formula  system  functional  remark  ε11^S (static, ⊥ c)  c-axis static dielectric constant, strain-clamped
wurtzite Al₀.₆₇Sc₀.₃₃N with substitutional Zn on 18.8% of cations, charge-compensated by N vacancies on 6.25% of the N sublattice  σ = 0, single SQS configuration, Al₂₃Sc₁₆Zn₉N₄₅  r2SCAN+rVV10  -  9.65  14.70
wurtzite-type AlN with magnesium substituted on 16.7% and titanium on 16.7% of the cation sites  (0001) layer biaxially strained by -1%, one Al₃₂Mg₈Ti₈N₄₈ quasirandom cell, no configurational averaging  r2SCAN+rVV10  not checked against measurements  9.18  11.24
wurtzite-type AlN with zinc substituted on 4.17% and silicon on 4.17% of the cation sites  σ = 0, single SQS configuration, Al₄₄Zn₂Si₂N₄₈  r2SCAN  -  7.93  9.31
wurtzite AlN with La on 4.17% of the cation sites  stress-free, one quasi-random Al46La2N48 cell  r2SCAN  -  8.64  10.34